{"compound": "gaseous MoCl(NCMe)2⁻", "system": "singlet, anion of: bis(acetonitrile)chloromolybdenum", "method": "ωB97M-V//ωB97X-D3(BJ)", "singlet–triplet electronic energy gap (ET − ES) [eV]": 0.29}